Calculated properties

formula  symmetry  system  theory  remark  result
hexagonal TaMoSi  P-62m  Mn_Mo center, 1/9 substitution  PBEsol  -  density of states within about 0.4 eV of the Fermi level 0.363 states/eV per atom
Ni2CuAl3  P4/mmm  (110) surface, 4.1 Å film  PBEsol  -  calculated band gap 0.0 eV
tetragonal BaPd3Ga4  P4/mmm  -  LDA  -  bulk modulus 95 GPa
trigonal In5AlSb6  P3m1  neutral Li_i center, supercell size: 36 atoms  N12  doubtful  net spin moment of the cell 0.102 μB; largest spin moment on one atom 0.004 μB